First-principles data

(001)-oriented lambda-MnO2 surface, film thickness 6.0 Å
functional: DFT (r2SCAN)
remark: not the ground state
computed energy band gap: 0.92 eV
observed: bulk MnO2 (β): band gap = 0.26 eV (thermal gap from intrinsic conduction, intrinsic conductivity vs temperature)

tetragonal La2Sc2Bi2P in I4/mmm, no. 139, neutral lanthanum monovacancy, 35-atom cell, μ_i = μ_i(pure element)
functional: hybrid DFT (HSE06)
remark: doubtful: it includes the strain energy of another functional's geometry
energy of formation: 2.02 eV

(100)-oriented tetragonal HgZn2SSe2 surface in I-4m2, no. 119, film thickness 6.0 Å
functional: N12-SX
electron affinity (EA): 3.68 eV

tetragonal Ti4Al5 in I4/mmm, no. 139
functional: OFR2
remark: doubtful: it includes the strain energy of another functional's geometry
ΔH_f: -0.38 eV/atom

orthorhombic Al2O3 in Pbcn, no. 60, indium atom occupying an aluminum lattice site, 1-in-16 replacement
functional: DFT (PBEsol)
remark: doubtful: the cell isn't fully relaxed
substitution energy: 4.40 eV

(11-20)-oriented trigonal Y2RhZn6 surface in P-3m1, no. 164, film thickness 11.1 Å
functional: SG4
remark: doubtful: it includes the strain energy of another functional's geometry
surface formation energy: 1.45 J m⁻²

(010)-oriented orthorhombic Ti2Ni surface in Cmcm, no. 63, film thickness 8.6 Å
functional: DFT-LDA
work function φ: 3.53 eV

tetragonal Hf8FeCoZn2 in I4/mmm, no. 139
functional: GAM
cell volume per atom: 19.0 Å³/atom

monoclinic Ca6Al2O in C2/m, no. 12, neutral aluminum monovacancy, supercell size: 36 atoms
functional: DFT (r2SCAN)
mean outward displacement of first-shell atoms from the defect site: 0.105 Å
maximum displacement of a host atom from its unrelaxed position: 0.198 Å

CaPd2Ag4 in I4/mmm, neutral Ag interstitial, 28-atom cell
functional: DFT (r2SCAN)
DOS within ~0.4 eV of E_F: 0.325 states/eV per atom

PdAuAgCu in P4mm, Hg substituting for Au, 1 in 8
functional: rMS-RPBEl
remark: doubtful: it includes the strain energy of another functional's geometry
substitution energy: 0.23 eV

(010)-oriented orthorhombic LuNi surface in Pnma, no. 62, film thickness 8.0 Å
functional: hybrid DFT (HSE06)
remark: doubtful: it includes the strain energy of another functional's geometry
surface formation energy: 1.40 J m⁻²

GaAlN2 in P3m1
functional: hybrid DFT (HSE06)
computed largest gap near E_F: 3.884 eV
computed E_gap (HOMO-LUMO): 3.884 eV

triclinic RbMnI3 in P-1, no. 2, neutral lithium interstitial, 30-atom cell, μ_i = μ_i(pure element)
functional: MS-B86bl
remark: doubtful: it includes the strain energy of another functional's geometry
energy of formation: 0.12 eV

tetragonal CaY3Si8 in P-4m2, no. 115, neutral yttrium monovacancy (site 2 of 2), supercell size: 48 atoms
functional: DFT (r2SCAN)
mean outward displacement of first-shell atoms from the defect site: -0.026 Å
maximum displacement of a host atom from its unrelaxed position: 0.089 Å

(110)-oriented cubic TaMo3 surface in Fm-3m, no. 225, film thickness 8.9 Å
functional: DFT (r2SCAN)
surface formation energy: 3.01 J m⁻²